Compound & Symmetry & System & Functional & Remark & Lowest zone-centre optic mode frequency (negative when imaginary) [cm^-1] \\
\hline
BaSrLaRuO6 & R3 & +3% uniaxial strain along [11-20], other dimensions held & r2SCAN & not the ground state & 85.78 \\
O2Sc2Se & P-3m1, No. 164 & - & AM05 & - & 147.5 \\
HfMoSe2Te2 & P-3m1 & - & r2SCAN+rVV10 & - & 23.11 \\
Ga3InNSb3 & Cm, No. 8 & - & PBEsol & - & -81.06 \\
AlCdGaSSe3 & P1, No. 1 & (001) in-plane biaxial strain of +2% & HSE06 & - & 66.20 \\
Hf6N2O & P-31m & - & HSE06 & - & 106.4 \\
CrGe2 & P6222, No. 180 & - & SevenNet-l3i5 (machine-learned potential) & - & 90.77 \\
Mg5Ti3 & Pmmm, No. 47 & - & HSE06 & doubtful: it relaxed to a cell whose proportions differ from the given one's by over 8% & 108.0 \\
Ba3O9Sc2Zr & P-3m1, No. 164 & (11-20) in-plane biaxial strain of +1.5% & MACE-MPA-0 (machine-learned potential) & - & 72.35 \\
GeHf2 & I4/mcm, No. 140 & uniaxial strain ε = -1% along [110] & PBEsol & - & 94.04 \\
N3Y2Zr & P-3m1, No. 164 & at 8 GPa & HSE12s & - & 147.0 \\
Ga2Sc & P6/mmm, No. 191 & - & PBEsol & - & 51.58 \\
MoN3Sc & Ama2, No. 40 & (100) in-plane biaxial strain of +1.5% & MACE-MPA-0 (machine-learned potential) & - & 86.44 \\
Ta3W2Zr & P4/mmm, No. 123 & uniaxial strain ε = +3% along [001] & EAM (force field) & - & 77.32 \\
diindium pentatelluride & I4/m, No. 87 & (001) in-plane biaxial strain of -4.5% & HSE12s & - & 44.31 \\
Ca4BiTe2Br & I4/mmm & - & SOGGA11 & - & 44.64 \\